When rhombohedral As2 Mg1 Si1 (R3̄m) ((0001) biaxial strain, ε∥ = +3%, ε⊥ = 0) is calculated with GGA-PBEsol (remark: without LO-TO splitting), the maximum zone-center phonon frequency (no LO-TO splitting) is 257 cm-1.
We ran SevenNet-0 (machine-learned potential) on tetragonal O6 Pb2 Ti1 Zr1 (P4/mmm) (in the Ba₂ZrTiO₆ lattice) (remark: without LO-TO splitting) and found that its maximum zone-center phonon frequency (no LO-TO splitting) is 666 cm-1.
We ran r2SCAN meta-GGA on hexagonal Pt2 Si3 (P6₃/mmc) (+2.4% equibiaxial strain in (0001)) (remark: without LO-TO splitting) and found that its maximum zone-center phonon frequency (no LO-TO splitting) is 341 cm-1.
When cubic Cs2 Ge1 I6 (Fm3̄m) is calculated with GGA-PBE (remark: without LO-TO splitting), the maximum zone-center phonon frequency (no LO-TO splitting) is 154 cm-1.